First-principles data

CuPbSr (P6$_{3}$/mmc, No. 194) (element: Cu) was studied in r²SCAN, with a core hole, where its average Cu 2p3/2 binding energy (core-hole method) equals 932.60 eV and its range of Cu 2p3/2 core-level binding energies across sites equals 0.00 eV.